DFT results

Compound; Symmetry; System; Theory; Remark; Result
monoclinic BP3N6; C2; -; DFT (r2SCAN); -; atomic volume 10 A^3/atom
tetragonal ZnMn4O5 (zinc manganese oxide); I4/m; (100) surface; r2SCAN+U; -; surface energy σ 1.1 J/m²
tetragonal TmTe (thulium telluride); I4_1md; -; DFT (r2SCAN); -; formation energy per atom -1.4 eV per atom
monoclinic NiHfS3 (nickel hafnium sulfide); C2/m; -; r2SCAN+rVV10; -; formation energy per atom -1.2 eV per atom
Cu4O; Pmmm; -; DFT (r2SCAN); the magnetic order is undecided; "max. atomic moment 0.61 Bohr magnetons; volume magnetization μ0M 0.02 T; unsigned degree of spin polarisation at EF 8 %; ferromagnetic stabilization energy relative to the lowest competing magnetic order -29 meV per magnetic atom"
cubic Fe3Ni24Ge4Sb; Pm-3m; -; DFT (r2SCAN); -; formation energy per atom -0.2 eV per atom
La2NiHfO6; P21/c; -; r2SCAN+U+rVV10; -; mass density 7.83 g/cm³
orthorhombic NiFe2O4 (nickel iron oxide); Ima2; (103) surface; r2SCAN+U; may be polar; surface energy σ 1.4 J/m²
rhombohedral WB6 (tungsten boride); R-3m; -; the learned potential PET-MAD, at its own relaxed structure and not DFT's; -; "volume V after geometry optimisation with a machine-learned force field 8.37 A^3/atom; ML-potential energy of formation for structures optimised with the same potential -0.074 eV per atom; ML-potential decomposition energy (negative if stable, all structures relaxed with the same potential) 114 meV/atom"
Fe3TiN4; I-42m; -; DFT (r2SCAN); -; bulk modulus 171 GPa
trigonal Zn3O (zinc oxide); P3; -; DFT (r2SCAN); -; net spin moment 0.0 μB/atom
monoclinic FeCN3H6S2; C2/m; -; r2SCAN+rVV10; -; atomic volume 12 A^3/atom
monoclinic CoInP (cobalt indium phosphide); P2_1/m; spin-unpolarized; r2SCAN+rVV10; -; "mass density 7.04 g/cm³; E_coh 4.01 eV per atom; density of states at the Fermi level 0.331 per eV per atom"
trigonal Ni2HfZrS6 (nickel hafnium zirconium sulfide); P3m1; -; r2SCAN+rVV10; -; "max. atomic moment 1.25 Bohr magnetons; volume magnetization μ0M 0.02 T; unsigned degree of spin polarisation at EF 16 %"
Ru4Si3; Pnma; -; PBEsol+DMFT at 600 K with a fixed double counting; -; spectral weight on magnetic ions normalised to the total at the poorer edge of the DMFT energy gap, assigned 0 if there is no gap or a broad band sets it 0.00 %
monoclinic TaNbSi2N6; C2/c; -; DFT (r2SCAN); -; atomic volume 12 A^3/atom
orthorhombic LiZrON; Pmmn; -; hybrid DFT (HSE06); -; "computed smallest direct band-gap energy Eg,dir 2.87 eV; computed band gap in the presence of spin-orbit coupling 2.87 eV"
tetragonal Ir2SiO6; P4_222; -; DFT (r2SCAN); -; computed bandgap 0.0 eV
monoclinic CuPtSe2 (copper platinum selenide); P2_1/m; -; r2SCAN+rVV10; -; "mass density 9.21 g/cm³; energy relative to competing phases 42 meV/atom; E_coh 4.21 eV per atom; density of states at the Fermi level 0.18 per eV per atom"
triclinic GaSnTaO6 (gallium tin tantalum oxide); P-1; -; r2SCAN+rVV10; -; formation energy per atom -2.5 eV per atom
triclinic Gd3Y13O23 (gadolinium yttrium oxide); P1; -; DFT (r2SCAN); the magnetic order is undecided; ferromagnetic stabilization energy relative to the lowest competing magnetic order -24 meV per magnetic atom
triclinic BaHfSnTe5 (barium hafnium tin telluride); P-1; -; DFT (r2SCAN); -; atomic volume 37 A^3/atom
BiGaO3; C2/c; -; DFT (r2SCAN); -; net spin moment 0.0 μB/atom
orthorhombic ScCoB4 (scandium cobalt boride); Cmmm; -; DFT (r2SCAN); -; atomic volume 9 A^3/atom